First-principles data

KYbO2 (R-3m, no. 166), at the lattice parameters of RbYbO2
functional: DD-RSH-CAM
remark: 4f levels left out
computed electronic band gap: 6.6 eV

Sb4N6O (Pnnm)
functional: HSE06
computed electronic band gap: 2.4 eV